At the optB88-vdW//r2SCAN+rVV10 level, the reaction Hf(NMe2)4 → C8H23HfN4* + H* (by C-H scission; Hf(NMe2)4 = tetrakis(dimethylamido)hafnium) at a full inhibitor layer of pentanenitrile (bound by BuCN → C5H8N* + ½ H2; 2.7 per nm²) on bare W(110) surface (slab cell with a surface area of 1.48 nm²) (remark: not checked against measurements; a product has no bond to the surface, and might desorb) shows a ΔE_rxn (separated reactants → adsorbed products) of -0.14 eV.

At the optB88-vdW//r2SCAN+rVV10 level, the reaction O-H* + MoO2(acac)2 → O-MoO2(acac)* + Hacac (MoO2(acac)2 = bis(acetylacetonato)dioxomolybdenum) at a full inhibitor layer of aniline (bound by aniline + OH* → C6H6N* + H2O; 4.5 per nm²), less one molecule per cell, on amorphous Al2O3 surface bearing 7.2 OH groups per nm² (slab cell with a surface area of 1.11 nm²) (remark: not checked against measurements; one patch of a glass that a learned potential made; the slab has a lower form) shows a ΔE_rxn (separated reactants → adsorbed products) of -0.57 eV and an overall energy change of reaction from isolated reactants to isolated products of 0.08 eV.

At the transition-state theory on rev-vdW-DF2//r2SCAN+rVV10 level, the reaction Si-H* + Ru(tmm)(CO)3 → Si-Ru(CO)3(tmm·H)* (Ru(tmm)(CO)3 = tricarbonyl(trimethylenemethane)ruthenium) at a full inhibitor layer of (dimethylamino)trimethylsilane (bound by SiMe3(NMe2) + H* → SiC3H9* + C2H7N; 3.4 per nm²), less one molecule per cell, on Si(100)-(2×1), with one OH and one H on each dimer, and every OH on the same side of the row (1.18 nm² cell, gas at 10 Pa) (remark: not checked against measurements; its electronic state is in doubt; with estimated vibrations) shows a log10 of the rate constant from the adsorbed state in s⁻¹ at 250 °C of -15.1.

According to optB88-vdW//r2SCAN+rVV10, HfCl4 adsorbed on a full inhibitor layer of CF3C2H4SH (bound by CF3C2H4SH → C3H4SF3* + ½ H2; 5.7 per nm²) on bare Ru(0001) (1.57 nm² cell) (remark: not checked against measurements) has a molecular adsorption energy (negative if bound) of -0.43 eV.

At the r2SCAN+rVV10 level, the reaction [C6H6N]* + Hf(OiPr)4 → OiPr* + [C6H6N]Hf(OiPr)3 (Hf(OiPr)4 = tetraisopropoxohafnium) at a full inhibitor layer of aniline (bound by aniline + OH* → C6H6N* + H2O; 4.2 per nm²) on amorphous HfO2 surface bearing 6.7 OH groups per nm² (slab cell with a surface area of 1.19 nm²) (remark: not checked against measurements; one patch of a glass that a learned potential made) shows a ΔE_rxn (separated reactants → adsorbed products) of -0.39 eV.

At the optB88-vdW//r2SCAN+rVV10 level, the reaction Ru(acac)3 → C15H20O6Ru* + H* (by C-H scission; Ru(acac)3 = tris(acetylacetonato)ruthenium) on non-crystalline RuO2 skin on Ru(0001) carrying 3.8 OH groups per nm² (native oxide of ruthenium, modelled) (slab cell with a surface area of 1.57 nm²) (remark: not checked against measurements; a product has no bond to the surface, and might desorb; its electronic state is in doubt; one patch of a glass that a learned potential made) shows an annealed-surface reaction energy, separated reactants to adsorbed products of -1.14 eV.

According to rev-vdW-DF2//r2SCAN+rVV10, MoCl5 adsorbed on a full inhibitor layer of butylphosphonic acid (bound by BuPO3H2 → PC4H10O3* + ½ H2; 5.4 per nm²) on bare Co(0001) surface (slab cell with a surface area of 1.47 nm²) (remark: not checked against measurements; the adsorbed precursor is ionized, so this holds only at about one per cell) has a molecular adsorption energy (negative if bound) of -0.80 eV.

At the r2SCAN+rVV10 level, tris(dimethylamino)silane adsorbed on a full inhibitor layer of aniline (bound by aniline → C6H6N* + ½ H2; 5.4 per nm²), less one molecule per cell, on bare Cu(111) (1.48 nm² cell) (remark: not checked against measurements) shows a molecular adsorption energy (negative if bound) of -0.56 eV.

At the transition-state theory on r2SCAN+rVV10 level, the reaction [C6H6N]* + Mo(PhEt)2 → [C6H6N]Mo(PhEt)* + PhEt (Mo(PhEt)2 = bis(ethylbenzene)molybdenum) at a full inhibitor layer of aniline (bound by aniline → C6H6N* + ½ H2; 4.5 per nm²), less one molecule per cell, on clean TiN(100) (1.78 nm² surface unit cell, gas-phase pressure of 10 Pa) (remark: not checked against measurements; a higher saddle may lie on the way; a structure isn't fully relaxed; no saddle was found; the products lie above the transition state; with estimated vibrations) shows a log10 γ (γ = reaction probability per collision) at 250 °C of -11.8.

According to optB88-vdW//r2SCAN+rVV10, the reaction MoO2Cl2 → MoO2Cl* + Cl* on O-precovered Mo(110) (θ = 0.5 ML, threefold hollows, 2×1 structure) (slab cell with a surface area of 1.12 nm²) (remark: not checked against measurements; other bonds change too; the path was followed in a higher electronic state) has a ΔE_rxn (separated reactants → adsorbed products) of -2.16 eV.

At the transition-state theory on r2SCAN+rVV10 level, the reaction O-H* + Ru(EtCp)2 → O-Ru(EtCp)* + EtCpH (Ru(EtCp)2 = bis(ethylcyclopentadienyl)ruthenium) at a full inhibitor layer of 3-hexyne (bound by hexyne + H* → C6H11*; 2.8 per nm²) on model of the native oxide film on cobalt, wurtzite CoO(0001) with bridging OH at a surface density of 5.7 nm⁻² (1.40 nm² surface unit cell, gas-phase pressure of 10 Pa) (remark: not checked against measurements; from a constrained structure, not a true saddle; the final products' energy is unknown; with estimated vibrations) shows a log10 of the net rate per site in s⁻¹ at 150 °C, ignoring competing reactions of -81.2, a log10 of the net rate per site in s⁻¹ at 250 °C, ignoring competing reactions of -65.9 and a log10 of the net rate per site in s⁻¹ at 350 °C, ignoring competing reactions of -55.4.

According to transition-state theory on r2SCAN+rVV10 (no better than guessing on published processes), the initial uptake of Mo(CO)6 with no inhibitor on Co(0001), with a full layer of H in fcc hollows versus amorphous SiO2 with 4.1 OH per nm² (precursor at 10 Pa) (remark: this method missed its lab check on sticking probabilities; first steps on ideal surfaces, not a film's selectivity; one patch of a glass that a learned potential made; the limits are for a further step that takes 1 s or no time; the slab has a lower form; this approach missed its lab check on selectivity) has a lower bound of the common logarithm of the ratio of the uptake rate on H-covered Co to that on SiO2 at 150 °C of -6.0, a lower bound of the common logarithm of the ratio of the uptake rate on H-covered Co to that on SiO2 at 250 °C of -7.4, a lower bound of the common logarithm of the ratio of the uptake rate on H-covered Co to that on SiO2 at 350 °C of -8.3, an upper limit of log10 of the uptake rate on H-covered Co over that on SiO2 at 150 °C of -4.1, an upper limit of log10 of the uptake rate on H-covered Co over that on SiO2 at 250 °C of -3.4 and an upper limit of log10 of the uptake rate on H-covered Co over that on SiO2 at 350 °C of -2.8.

According to rev-vdW-DF2//r2SCAN+rVV10, the reaction Ru(tmm)(CO)3 → C7H5O3Ru* + H* (by C-H scission; Ru(tmm)(CO)3 = tricarbonyl(trimethylenemethane)ruthenium) at a full inhibitor layer of (dimethylamino)trimethylsilane (bound by SiMe3(NMe2) → SiC5H14N* + ½ H2; 2.0 per nm²), less one molecule per cell, on bare Rh(111) (0.99 nm² cell) (remark: not checked against measurements; crowded by its periodic images; its electronic state is in doubt; r2SCAN+rVV10's magnetism here may be an artefact) has an activation energy Ea referenced to the adsorbed state of 0.46 eV.

At the optB88-vdW//r2SCAN+rVV10 level, the reaction Ru(dmpd)* + H2 → RuH* + Hdmpd on hydroxylated monoclinic ZrO2(-111), with 4.5 bridging OH per nm², carrying the product of O-H* + Ru(dmpd)2 → O-Ru(dmpd)* + Hdmpd (slab cell with a surface area of 1.33 nm²) (remark: not checked against measurements; the precursor's own reaction is doubtful) shows a transition-state level, with the zero of energy at the separated reactants of 0.55 eV, a ΔE_rxn (separated reactants → adsorbed products) of 0.23 eV and a reaction energy including product desorption, relative to the separated reactants, with the surface annealed of 3.00 eV.

At the RPBE//r2SCAN+rVV10 level, the reaction Hf(OiPr)4 → C12H27HfO4* + H* (by C-H scission; Hf(OiPr)4 = tetraisopropoxohafnium) on bare Pt(111) surface (slab cell with a surface area of 1.67 nm²) (remark: not checked against measurements; its electronic state is in doubt) shows an annealed-surface reaction energy, separated reactants to adsorbed products of 0.73 eV.

According to transition-state theory on rev-vdW-DF2//r2SCAN+rVV10, the reaction Ir(MeCp)(chd) → Ir(MeCp)* + chd (Ir(MeCp)(chd) = (1,3-cyclohexadiene)(methylcyclopentadienyl)iridium) on a-Si3N4 slab terminated by NH2 (4.3 nm⁻²) and NH (4.3 nm⁻²) (1.16 nm² surface unit cell, gas-phase pressure of 10 Pa) (remark: this method missed its lab check on sticking probabilities; a higher saddle may lie on the way; a lower path may exist; its edge-sharing tetrahedra may be unusually reactive; one patch of a glass that a learned potential made; the saddle covers only part of the step; the slab has a lower form; with estimated vibrations) has a log10 of the rate constant from the adsorbed state in s⁻¹ at 250 °C of -16.1.